Task: estimate the DFT-PBEsol result for the (10-10) surface of Ta<sub>4</sub>AlC<sub>3</sub> (P6<sub>3</sub>/mmc, No. 194).
Answer: workfunction 3.90 eV

Task: estimate the DFT-r2SCAN result for the (110) surface of ThCoSi<sub>3</sub> (I4mm, No. 107) (no spin).
Answer: workfunction 3.98 eV

Task: estimate the DFT-r2SCAN result for the (11-22) surface of V5Si3B (P63/mcm).
Answer: workfunction 4.40 eV

Task: estimate the DFT-r2SCAN result for the (131) surface of Y<sub>3</sub>Mg<sub>2</sub>Pd<sub>3</sub> (Cmcm, No. 63).
Answer: workfunction 3.56 eV

Task: estimate the DFT-r2SCAN result for the (201) surface of Ca2PbGe2 (P4/mbm).
Answer: workfunction 3.59 eV

Q: What does DFT (LDA) give for the (100) surface of Y2Zr3Ge4 (Pnma)?
A: The workfunction is 3.63 eV.

Q: What does DFT-r2SCAN give for the (210) surface of TiW (Fd-3m, No. 227)?
A: The workfunction is 3.93 eV.

Task: estimate the DFT-r2SCAN result for the (101) surface of CuNiSe<sub>2</sub> (P-1, No. 2).
Answer: workfunction 5.47 eV

Q: What does DFT-PBEsol give for the (001) surface of La<sub>5</sub>InSe<sub>4</sub> (I4/m, No. 87)?
A: The workfunction is 2.90 eV.

Task: estimate the DFT-r2SCAN result for the (201) surface of CaPtSi (P2<sub>1</sub>3, No. 198).
Answer: workfunction 3.84 eV

Q: What does r2SCAN+rVV10 give for the (10-11) surface of SnTe<sub>5</sub> (P-3m1, No. 164)?
A: The workfunction is 4.90 eV.

Q: What does DFT-r2SCAN give for the (11-22) surface of Zr<sub>5</sub>ZnSn<sub>3</sub> (P6<sub>3</sub>/mcm, No. 193)?
A: The workfunction is 3.92 eV.